First-principles data

r²SCAN run on titanium disilicide (Cmcm, #63), interstitial Ir (Ir(i)) diffusion, a < c < b finished: Bader charge on Ir in the most stable configuration = -3.60 e, Ir magnetic moment in the lowest-energy configuration = 0 Bohr magnetons, relaxation volume Ω_rel of the lowest-energy state = 26.8 Å3, nearest iridium-silicon separation in the lowest-energy state = 2.22 Å, nearest iridium-titanium separation in the lowest-energy state = 2.80 Å
transition-state theory on r²SCAN+rVV10 run on single Ge atom adsorbed on clean orthorhombic NiSi(010) (Pnma axes, b shortest) (remark: this method missed its lab check on barriers; probably depends on the cell's size; the thin slab distorts; the surface is metastable, as it has a lower form) finished: hop frequency per pathway in the easiest direction at 25 °C = 0.13 s⁻¹, hop frequency per pathway in the easiest direction at 100 °C = 66 s⁻¹, hop frequency per pathway in the easiest direction at 250 °C = 77000 s⁻¹, hop frequency per pathway in the easiest direction at 400 °C = 3.9e+06 s⁻¹